First-principles data

When LiSb3O4Cl2 (No. 38) is calculated with HSE06, the longest Li bond length in the first coordination shell is 2.063 Å.